vdW-DF3-opt2 gives Si₃₉P₂Se₄₀S₃₉ (P1) a calculated density of 3.15 g/cm³ and an energy relative to competing phases of 26 meV atom⁻¹.
r²SCAN+rVV10 gives KSnSiP₂ (C2/m) a calculated density of 3.01 g/cm³, an energy relative to competing phases of 36 meV atom⁻¹ and a cohesive energy (E_coh) of 3.63 eV per atom.
r²SCAN+U gives Ca5V3O13 (P-6) a calculated density of 3.16 g/cm³ and an energy relative to competing phases of 7 meV atom⁻¹.
r²SCAN+rVV10 gives Li₂TlMgSbSe₄ (Cm) a calculated density of 5.21 g/cm³, an energy relative to competing phases of 37 meV atom⁻¹ and a cohesive energy (E_coh) of 3.27 eV per atom.
DFT (r2SCAN) gives NaSr2Co8Al6Ge2 (P4/mmm) a calculated density of 5.16 g/cm³, a cohesive energy (E_coh) of 4.20 eV per atom and an electronic density of states at the Fermi level N(EF) of 0.329 per eV per atom.
r²SCAN+rVV10 gives Li₃GaC₃ (P-3m1) a calculated density of 2.44 g/cm³, an energy relative to competing phases of 112 meV atom⁻¹, a cohesive energy (E_coh) of 4.48 eV per atom and an electronic density of states at the Fermi level N(EF) of 0.25 per eV per atom.
r²SCAN+D4 predicts that W7Sb4Se14 (P-3) has a calculated density of 7.83 g/cm³ and an energy relative to competing phases of 34 meV atom⁻¹.
r²SCAN+rVV10 predicts that CdIn₂Zr₂S₈ (Imm2) has a calculated density of 4.24 g/cm³, an energy relative to competing phases of 54 meV atom⁻¹ and a cohesive energy (E_coh) of 4.54 eV per atom.
DFT (r2SCAN) gives Ni₇Ge₃ (Cmmm) a calculated density of 9.21 g/cm³, an energy relative to competing phases of 54 meV atom⁻¹, a cohesive energy (E_coh) of 4.62 eV per atom and an electronic density of states at the Fermi level N(EF) of 0.36 per eV per atom.
DFT (r2SCAN) predicts that TaNiPt (Pmmn) has a calculated density of 16.63 g/cm³, an energy relative to competing phases of 67 meV atom⁻¹, a cohesive energy (E_coh) of 6.62 eV per atom and an electronic density of states at the Fermi level N(EF) of 0.55 per eV per atom.
DFT (r2SCAN) predicts that Cs₁₁La₁₃N₂Se₆S₁₇ (Pm) has a calculated density of 4.53 g/cm³, an energy relative to competing phases of 41 meV atom⁻¹ and a cohesive energy (E_coh) of 4.80 eV per atom.
r²SCAN+U gives Na₁₅W₄O₂₀ (P-1) a calculated density of 4.83 g/cm³.
DFT (r2SCAN) predicts that GdScN₂ (R-3m) has a calculated density of 7.17 g/cm³, a cohesive energy (E_coh) of 6.30 eV per atom and an electronic density of states at the Fermi level N(EF) of 0.019 per eV per atom.
DFT (r2SCAN) gives BeAl₂Si₃₄C₃₆ (Cm) (without spin polarization) a calculated density of 3.19 g/cm³ and a cohesive energy (E_coh) of 6.33 eV per atom.
DFT (r2SCAN) predicts that La2Be2O5 (C2/c) has a calculated density of 6.07 g/cm³, an energy relative to competing phases of 10 meV atom⁻¹ and a cohesive energy (E_coh) of 6.66 eV per atom. Experimentally, it has a density of 6.061 g/cm³ (monoclinic, single crystal, X-ray density, X-ray diffraction).
DFT (r2SCAN) gives WNi₂P₄ (P-6m2) a calculated density of 7.24 g/cm³, an energy relative to competing phases of 118 meV atom⁻¹, a cohesive energy (E_coh) of 4.76 eV per atom and an electronic density of states at the Fermi level N(EF) of 0.48 per eV per atom.
DFT (r2SCAN) predicts that GaTa2Te2 (C2/m) has a calculated density of 8.89 g/cm³, an energy relative to competing phases of 86 meV atom⁻¹, a cohesive energy (E_coh) of 4.99 eV per atom and an electronic density of states at the Fermi level N(EF) of 0.24 per eV per atom.
DFT-PBEsol gives Ga5Al3TiO14 (P1) a calculated density of 5.37 g/cm³ and an energy relative to competing phases of 44 meV atom⁻¹.
DFT (r2SCAN) predicts that NbAu3 (I4/mmm) has a calculated density of 16.32 g/cm³, an energy relative to competing phases of 88 meV atom⁻¹, a cohesive energy (E_coh) of 4.21 eV per atom and an electronic density of states at the Fermi level N(EF) of 0.42 per eV per atom.
DFT (r2SCAN) gives Ga3Zr8Si5Te8 (Pm) a calculated density of 6.21 g/cm³, an energy relative to competing phases of 45 meV atom⁻¹, a cohesive energy (E_coh) of 4.82 eV per atom and an electronic density of states at the Fermi level N(EF) of 0.27 per eV per atom.
DFT (r2SCAN) predicts that Zn₂OH(OH) (Cmc2₁) has a calculated density of 4.30 g/cm³.
r²SCAN+rVV10 predicts that CrVO4-type TlPO₄ has a calculated density of 6.44 g/cm³, an energy relative to competing phases of -32 meV atom⁻¹ and a cohesive energy (E_coh) of 4.67 eV per atom.
DFT-PBEsol predicts that C14 WBe₂ has a calculated density of 10.87 g/cm³, an energy relative to competing phases of -91 meV atom⁻¹ and an electronic density of states at the Fermi level N(EF) of 0.33 per eV per atom. When it is measured, the density is 10.744 g/cm³ (X-ray density).
DFT (r2SCAN) predicts that TlScInO₂ (R-3m) has a calculated density of 7.35 g/cm³, an energy relative to competing phases of 105 meV atom⁻¹, a cohesive energy (E_coh) of 4.97 eV per atom and an electronic density of states at the Fermi level N(EF) of 0.17 per eV per atom.